Simulation summary

Within RPBE ΔSCF on r²SCAN+rVV10 geometries, a surface Ta atom (bonded to 10 Ta, and to 2 C and O of the adsorbate; level with the adsorbate-free surface's top heavy atom) beside reacted W(CO)6 (split into C5O5W (on Ta) and CO (on Ta)) on bare Ta(110) slab (adsorbate coverage of 0.81 per nm²) (remark: its lab check passed, but had no case like this; other products may be lower) is found to have a Ta 4f7/2 core-level binding energy (CLBE, Fermi-level reference, aligned to one measured peak) of 22.11 eV and a Ta 4f7/2 core-level shift with respect to the substrate line of 0.55 eV.